Task: estimate the ωB97M-V//r2SCAN+rVV10 with a CCSD(T) cluster correction result for the reaction SiCl2(g) + Cl* → SiCl3* (insertion in a surface bond) at a surface Si atom on Cl-covered Si(110) (1.25 nm² cell) (remark: not checked against measurements; includes the strain of a crowded layer).
Answer: forward reaction barrier from the adsorbed state 1.41 eV, E_TS relative to separated reactants 1.05 eV, ΔE‡_rev 1.98 eV and energetic span of the reaction path (largest rise from any state to a later one) 1.41 eV

Q: What does HSE06-D3(BJ)//r2SCAN+rVV10 give for the reaction O-Sn(NMe2)3* → O-Sn(NMe2)(NMeCH2)* + HNMe2 (hydrogen transfer between ligands; following O-H* + Sn(NMe2)4 → O-Sn(NMe2)3* + HNMe2; the grafted Sn is bonded to one O of the surface) on alpha-cristobalite SiO2 (101) surface, single silanol coverage 4.9 /nm² (surface cell area 1.63 nm²) (remark: not checked against measurements; a lower path may exist)?
A: The barrier height is 2.06 eV.

Q: What does rev-vdW-DF2//r2SCAN+rVV10 give for the reaction C2H4(g) → C2H4* (addition to dangling bonds; one C atom bonds to each site) at neighbouring atoms of two dimers in one row (bare Ge and bare Ge) on clean Si(001)-2×1 (2.36 nm² cell) (remark: r2SCAN+rVV10 missed its lab check on barriers; a state with two lone dangling bonds may have a lower, spin-polarized form)?
A: The forward reaction barrier from the adsorbed state is 0.21 eV, the E_TS relative to separated reactants is -0.38 eV and the ΔE‡_rev is 0.55 eV.